DFT results

1. orthorhombic Mo₂MnB₄ in Immm: r²SCAN energy of formation -0.38 eV/atom